First-principles data

With RPBE ΔSCF on r2SCAN+rVV10 geometries, we obtain for a surface Al atom (bonded to 9 Al, and to O of the adsorbate; 0.2 Å above the adsorbate-free surface's top heavy atom) beside the adsorbed product of the step MoO2Cl2 → MoO2Cl* + Cl* on clean Al(111) surface (0.91 nm⁻² coverage) (remark: its lab check passed, but had no case like this; not fully relaxed in its magnetic state; the product may have lower forms) an Al 2p3/2 core-level binding energy (CLBE, Fermi-level reference, aligned to one measured peak) of 72.86 eV and a ΔBE(Al 2p3/2) vs. the substrate peak of 0.22 eV.

With HSE06 ΔSCF on r2SCAN+rVV10 geometries, we obtain for a surface Al atom (bonded to 3 O, and to F of the adsorbate; 0.3 Å above the adsorbate-free surface's top heavy atom) beside intact adsorbed MoF6 on bare α-Al2O3(0001) (coverage 0.73 per nm²) (remark: its lab check passed, but had no case like this; partly dissociated, with a bond stretched by over 18%; its calibration, in a metal, may not carry over; at best metastable, as a reacted form is lower; a bond of the surface opens) an Al 2p3/2 binding energy (referenced to the vacuum level of the adsorbate-free surface, calibrated to one measured line) of 78.62 eV.